[transition-state theory on rev-vdW-DF2//r2SCAN+rVV10] amorphous SiO2 with 4.1×10¹⁴ OH/cm², triisobutylaluminium adsorbed on a full inhibitor layer of (dimethylamino)trimethylsilane (bound by SiMe3(NMe2) + H* → SiC3H9* + C2H7N; 2.8 per nm²), less one molecule per cell,, 1.45 nm² cell, gas at 10 Pa (remark: not checked against measurements; one patch of a glass that a learned potential made; the slab has a lower form; with estimated vibrations): log10 of the equilibrium site occupancy (fraction of sites) by the intact molecule at 250 °C, neglecting reactions = -8.5
[transition-state theory on rev-vdW-DF2//r2SCAN+rVV10] pristine (100) surface of TiN, reaction Ru(EtCp)(NC4H4) → C11H12NRu* + H* (by C-H scission, on the surface's metal atoms; Ru(EtCp)(NC4H4) = (ethylcyclopentadienyl)(pyrrolyl)ruthenium) at a full inhibitor layer of butanethiol (bound by BuSH → C4H9S* + ½ H2; 5.6 per nm²), 1.78 nm² cell, gas at 10 Pa (remark: not checked against measurements; a structure isn't fully relaxed; from a constrained structure, not a true saddle; the inhibitors move aside, over an unknown barrier; the reference layer relaxed to a lower form; with estimated vibrations): log10 γ (γ = reaction probability per collision) at 250 °C = -62.8
[HSE06-D3(BJ)//r2SCAN+rVV10] amorphous Ta2O5 with 4.7×10¹⁴ OH/cm², MoO2Cl2 adsorbed on a full inhibitor layer of acetylacetone (enol) (bound by Hacac + OH* → C5H7O2* + H2O; 3.1 per nm²), less one molecule per cell,, 1.27 nm² cell (remark: not checked against measurements; one patch of a glass that a learned potential made; the slab has a lower form): adsorption energy for molecular (undissociated) adsorption, negative if favorable = -1.67 eV
[r2SCAN+rVV10] bare Ru(0001), (cyclopentadienyl)tris(dimethylamido)hafnium adsorbed on a full inhibitor layer of 1-octanethiol (bound by OctSH → C8H17S* + ½ H2; 5.7 per nm²), less one molecule per cell,, 1.57 nm² cell (remark: not checked against measurements; the reference layer relaxed to a lower form): adsorption energy for molecular (undissociated) adsorption, negative if favorable = -0.60 eV
[transition-state theory on optB88-vdW//r2SCAN+rVV10] bare Cu(111), reaction [C8H17O3P]H* + Ru(EtCp)2 → [C8H17O3P]Ru(EtCp)* + EtCpH (Ru(EtCp)2 = bis(ethylcyclopentadienyl)ruthenium) at a full inhibitor layer of octylphosphonic acid (bound by OctPO3H2 → PC8H18O3* + ½ H2; 5.4 per nm²), 1.48 nm² cell, gas at 10 Pa (remark: not checked against measurements; from a constrained structure, not a true saddle; with estimated vibrations): log10 k_fwd (k_fwd in s⁻¹, adsorbed reactant) at 250 °C = -93.7
[HSE06-D3(BJ)//r2SCAN+rVV10] amorphous HfO2 with 6.7×10¹⁴ OH/cm², reaction O-H* + ZrCp(NMe2)3 → O-Zr(C5H5)(NMe2)2* + HNMe2 (ZrCp(NMe2)3 = (cyclopentadienyl)tris(dimethylamido)zirconium) at a full inhibitor layer of (dimethylamino)trimethylsilane (bound by SiMe3(NMe2) + H* → SiC3H9* + C2H7N; 2.5 per nm²), 1.19 nm² cell (remark: not checked against measurements; a surface atom is drawn up, over an unknown barrier; one patch of a glass that a learned potential made): energy change of reaction from isolated reactants to adsorbed products = 0.37 eV
[transition-state theory on optB88-vdW//r2SCAN+rVV10] bare W(110) surface, reaction Hf(NMe2)4 → Hf(NMe2)3* + NMe2* (Hf(NMe2)4 = tetrakis(dimethylamido)hafnium) at a full inhibitor layer of (dimethylamino)dimethyl(octyl)silane (bound by SiMe2(nOct)(NMe2) → SiC11H26N* + CH3*; 1.3 per nm²), 1.48 nm² cell, gas at 10 Pa (remark: not checked against measurements; a product has no bond to the surface, and might desorb; an unconfirmed saddle; includes a rearrangement of the surface; its electronic state is in doubt; the inhibitors move aside, over an unknown barrier; the product can fall back, so it assumes a further step that takes 1 s; with estimated vibrations): log10 of net reaction events per site per second at 150 °C, disregarding competing reactions = -19.3, log10 of net reaction events per site per second at 250 °C, disregarding competing reactions = -17.0, log10 of net reaction events per site per second at 350 °C, disregarding competing reactions = -15.5
[transition-state theory on rev-vdW-DF2//r2SCAN+rVV10] amorphous MoO3 with 4.1 × 10¹⁴ OH/cm² (model of Mo native oxide), HfCl4 adsorbed on a full inhibitor layer of bis(dimethylamino)dimethylsilane (bound by SiMe2(NMe2)2 + H* → SiC4H12N* + C2H7N; 2.0 per nm²), less one molecule per cell,, 1.46 nm² cell, gas at 10 Pa (remark: not checked against measurements; one patch of a glass that a learned potential made; with estimated vibrations): log10 of the equilibrium site occupancy (fraction of sites) by the intact molecule at 250 °C, neglecting reactions = -3.9
[transition-state theory on r2SCAN+rVV10] amorphous Al2O3 with 7.2×10¹⁴ OH/cm², reaction O-H* + MoCl5 → O-MoCl4* + HCl at a full inhibitor layer of trimethoxy(phenyl)silane (bound by SiPh(OMe)3 + H* → SiC8H11O2* + CH4O; 1.8 per nm²), less one molecule per cell,, 1.11 nm² cell, gas at 10 Pa (remark: not checked against measurements; one patch of a glass that a learned potential made; the slab has a lower form; with estimated vibrations): log10 of net reaction events per site per second at 250 °C, disregarding competing reactions = 4.1, log10 of net reaction events per site per second at 400 °C, disregarding competing reactions = 4.1, log10 of net reaction events per site per second at 550 °C, disregarding competing reactions = 4.0
[transition-state theory on optB88-vdW//r2SCAN+rVV10] wurtzite CoO(0001) with 5.7 bridging OH per nm² (a model of cobalt's native oxide), carrying the product of Mo(CO)6 → Mo(CO)5* + CO, reaction Mo(CO)5* + H2 → Mo(CO)4(H2)* + CO, 1.40 nm² cell, gas at 10 Pa (remark: not checked against measurements; this method nearly closes the oxide's gap): Arrhenius-form activation energy for release of the gaseous product from the surface at 250 °C = 0.85 eV, log10 k_des (k_des in s⁻¹) for the gaseous product at 250 °C = 8.0
[rev-vdW-DF2//r2SCAN+rVV10] Si(100)-(2×1), with one Cl on each dimer atom, reaction MoCl5 → MoCl4(Cl)* + Cl* (in which the surface's Si-Cl bond parts, with what it took from the surface in brackets), 1.18 nm² cell (remark: not checked against measurements): energy change of reaction from isolated reactants to adsorbed products = -0.32 eV
[r2SCAN+rVV10] amorphous Si3N4 with 4.3×10¹⁴ cm⁻² NH2 and 4.3×10¹⁴ cm⁻² NH, reaction N-H* + Si(NCO)4 → N-Si(NCO)3* + HNCO, 1.16 nm² cell (remark: this method missed its lab check on barriers; its edge-sharing tetrahedra may be unusually reactive; one patch of a glass that a learned potential made; the slab has a lower form): activation energy from the adsorbed state = 0.42 eV, saddle-point energy relative to the isolated reactants = -0.56 eV
[ωB97M-V//r2SCAN+rVV10] 4H-SiC(0001) with 1 ML of OH (one atop each surface Si), reaction Ru(PhEt)(Et-chd) → Ru(PhEt)* + Et-chd (with further changes of bonds; Ru(PhEt)(Et-chd) = (1-ethyl-1,4-cyclohexadiene)(ethylbenzene)ruthenium), 0.98 nm² cell (remark: not checked against measurements; on the hexagonally stacked one of this polytype's two terraces): annealed-surface reaction energy, separated reactants to separated products = 1.40 eV
[transition-state theory on rev-vdW-DF2//r2SCAN+rVV10] Ru(0001) surface covered by disordered RuO2 with 3.8 OH/nm² (Ru native-oxide model), bis(ethylcyclopentadienyl)ruthenium adsorbed on a full inhibitor layer of bis(dimethylamino)dimethylsilane (bound by SiMe2(NMe2)2 + H* → SiC4H12N* + C2H7N; 1.9 per nm²), 1.57 nm² cell, gas at 10 Pa (remark: not checked against measurements; its electronic state is in doubt; one patch of a glass that a learned potential made; with estimated vibrations): log10 of the equilibrium site occupancy (fraction of sites) by the intact molecule at 250 °C, neglecting reactions = -8.7
[transition-state theory on optB88-vdW//r2SCAN+rVV10] bare Mo(110), H2 adsorbed on a full inhibitor layer of 2,2,6,6-tetramethyl-3,5-heptanedione (enol) (bound by Hthd → C11H19O2* + ½ H2; 1.3 per nm²), 1.54 nm² cell (remark: r2SCAN+rVV10 missed its lab check on layers' densities and losses; a bond of the adsorbed molecule is much longer than in the gas): Arrhenius parameter Ea of molecular desorption at 250 °C = 0.27 eV, base-10 logarithm of the rate constant for desorption of the intact molecule in s⁻¹ at 150 °C = 11.3, base-10 logarithm of the rate constant for desorption of the intact molecule in s⁻¹ at 250 °C = 11.9, base-10 logarithm of the rate constant for desorption of the intact molecule in s⁻¹ at 350 °C = 12.3, base-10 logarithm of the rate constant for desorption of the intact molecule in s⁻¹ at 450 °C = 12.6
[transition-state theory on optB88-vdW//r2SCAN+rVV10] bare Pt(111) surface, reaction Ru(tmm)(CO)3 → Ru(tmm)(CO)2* + CO* (Ru(tmm)(CO)3 = tricarbonyl(trimethylenemethane)ruthenium) at a full inhibitor layer of aniline (bound by aniline → aniline*; 1.8 per nm²), 1.67 nm² cell, gas at 10 Pa (remark: not checked against measurements; from a constrained structure, not a true saddle; the inhibitors move aside, over an unknown barrier; the top may be a constrained point on the way into the layer; with estimated vibrations): activation energy for reaction out of the adsorbed state from the Arrhenius equation at 250 °C = 0.65 eV, log10 kr (reverse reaction, kr in s⁻¹) at 250 °C = -8.5, log10 γ (γ = reaction probability per collision) at 250 °C = -5.3